Calculated properties

hydroxylated m-HfO₂(1̄11) with terminal and bridging OH coverages of 2.3 and 2.3 nm⁻², surface Hf atom (bonded to 6 O, and to N of the adsorbate; 1.5 Å below the adsorbate-free surface's top heavy atom) beside the adsorbed product of the step O-W(NtBu)2(NMe2)* + H2O → O-W(NtBu)2(OH)* + HNMe2 (earlier: W(NtBu)2(NMe2)2 binds at O-H and loses NMe2 as HNMe2), surface coverage 0.76 nm⁻² | r2SCAN ΔSCF on r2SCAN+rVV10 geometries (remark: its lab check passed, but had no case like this; the product may have lower forms; less sure for a transition metal in a compound) | XPS chemical shift of Hf 4f7/2 from the substrate component 0.22 eV | Hf 4f7/2 initial-state shift vs. the substrate line 0.26 eV | final-state term of ΔEB(Hf 4f7/2) relative to the substrate peak -0.04 eV
(0001)-oriented α-Al₂O₃ with its surface hydroxylated to 15.3 bridging OH per nm², Hf atom (in a molecule with no bond to the surface; bonded to O and 11 C) of intact adsorbed Hf(MeCp)2Me(OMe), surface coverage 0.73 nm⁻² | r2SCAN ΔSCF on r2SCAN+rVV10 geometries (remark: not checked against measurements; less sure for a transition metal in a compound) | core-level Hf 4f7/2 binding-energy shift (relative to Hf bonded to O and 11 C in gaseous Hf(MeCp)2Me(OMe)) -0.62 eV | initial-state part of the Hf 4f7/2 shift (relative to Hf bonded to O and 11 C in gaseous Hf(MeCp)2Me(OMe)) 0.03 eV | final-state (screening) part of the Hf 4f7/2 shift (relative to Hf bonded to O and 11 C in gaseous Hf(MeCp)2Me(OMe)) -0.65 eV